Simulation summary

| Compound | System | Functional | Remark | Result |
|---|---|---|---|---|
| solid Nd(C12H22NO2)3 (C12H22NO2 has SMILES CCC(C=C([O-])C(C)(C)C)=NCCOC) | molecular crystal, space group P-1, 2 formula units per primitive cell | r²SCAN-D4//rev-vdW-DF2 | the same calculation in rev-vdW-DF2 missed its lab check on differences between like compounds; melting and decomposition are ignored; this method overstates metal-organics' vapor pressures, on average over tenfold | log10 vapour pressure (Pa) at 25 °C -8.1; log10 vapour pressure (Pa) at 225 °C 3.0; log10 vapour pressure (Pa) at 275 °C 4.5; log10 vapour pressure (Pa) at 325 °C 5.7; equilibrium sublimation temperature at p = 1 Torr 473 K |
| solid Ir(cod)(C5H5) | molecular crystal, space group P21/c, 4 formula units per primitive cell, hypothetical packing copied from the Co analogue | rev-vdW-DF2 | this method missed its lab check on differences between like compounds; melting and decomposition are ignored; this method overstates metal-organics' vapor pressures, on average over tenfold; this functional's sublimation energies depend on the pseudopotentials | log10 vapour pressure (Pa) at 25 °C -1.7; log10 vapour pressure (Pa) at 50 °C -0.3; log10 vapour pressure (Pa) at 100 °C 1.8; log10 vapour pressure (Pa) at 150 °C 3.5; equilibrium sublimation temperature at p = 1 Torr 381 K |
| solid Cr(C7H5F3)(C7H5N) (C7H5F3 has SMILES FC(F)(F)c1ccccc1, C7H5N has SMILES N#Cc1ccccc1) | molecular crystal, space group P21/c, 4 formula units per primitive cell | rev-vdW-DF2 | this method missed its lab check on differences between like compounds; melting and decomposition are ignored; this method overstates metal-organics' vapor pressures, on average over tenfold; this functional's sublimation energies depend on the pseudopotentials | log10 vapour pressure (Pa) at 25 °C -2.9; log10 vapour pressure (Pa) at 75 °C -0.2; log10 vapour pressure (Pa) at 125 °C 1.9; log10 vapour pressure (Pa) at 175 °C 3.4; equilibrium sublimation temperature at p = 1 Torr 406 K |
| solid Rh(C5Me5)(cod) | molecular crystal, space group P21/c, 4 formula units per primitive cell, hypothetical packing copied from the Co analogue | PBE0-D4//rev-vdW-DF2 | the same calculation in rev-vdW-DF2 missed its lab check on differences between like compounds; melting and decomposition are ignored; this method overstates metal-organics' vapor pressures, on average over tenfold | log10 vapour pressure (Pa) at 25 °C 0.3 |
| solid Ag4(C10H17N2)4 (C10H17N2 has SMILES CC1(C)CC2CC(C)(C)[N-]C2=N1) | molecular crystal, space group Fddd, 2 formula units per primitive cell, an ordered model of a disordered crystal | rev-vdW-DF2 | this method missed its lab check on differences between like compounds; melting and decomposition are ignored; this method overstates metal-organics' vapor pressures, on average over tenfold; this functional's sublimation energies depend on the pseudopotentials | log10 vapour pressure (Pa) at 25 °C -17.0; log10 vapour pressure (Pa) at 275 °C 0.2; log10 vapour pressure (Pa) at 325 °C 1.9; log10 vapour pressure (Pa) at 375 °C 3.4; equilibrium sublimation temperature at p = 1 Torr 604 K |
| solid Al2Ni(acac)4(OiPr)4 | molecular crystal, space group Ccce, 2 formula units per primitive cell | rev-vdW-DF2 | this method missed its lab check on differences between like compounds; melting and decomposition are ignored; this method overstates metal-organics' vapor pressures, on average over tenfold; a very soft mode may overstate the entropy and pressure; this functional's sublimation energies depend on the pseudopotentials | log10 vapour pressure (Pa) at 25 °C -11.7; log10 vapour pressure (Pa) at 200 °C 0.5; log10 vapour pressure (Pa) at 250 °C 2.5; log10 vapour pressure (Pa) at 300 °C 4.1; equilibrium sublimation temperature at p = 1 Torr 512 K |
| solid Fe(tmeda)(hfac)2 | molecular crystal, space group C2/c, 2 formula units per primitive cell | r²SCAN+rVV10//rev-vdW-DF2 | the same calculation in rev-vdW-DF2 missed its lab check on differences between like compounds; melting and decomposition are ignored; a very soft mode may overstate the entropy and pressure | log10 vapour pressure (Pa) at 25 °C -5.7; log10 vapour pressure (Pa) at 50 °C -3.8; log10 vapour pressure (Pa) at 100 °C -0.8; log10 vapour pressure (Pa) at 150 °C 1.5; equilibrium sublimation temperature at p = 1 Torr 439 K |
| solid Zr2(C6H15NSi)2(NMe2)4 (C6H15NSi has SMILES CC[Si]([N-2])(CC)CC) | molecular crystal, space group P21/c, 2 formula units per primitive cell, hypothetical packing copied from the Ti analogue | r²SCAN+rVV10//rev-vdW-DF2 | the same calculation in rev-vdW-DF2 missed its lab check on differences between like compounds; melting and decomposition are ignored | log10 vapour pressure (Pa) at 25 °C -7.4; log10 vapour pressure (Pa) at 150 °C 0.2; log10 vapour pressure (Pa) at 200 °C 2.1; log10 vapour pressure (Pa) at 250 °C 3.6; equilibrium sublimation temperature at p = 1 Torr 475 K |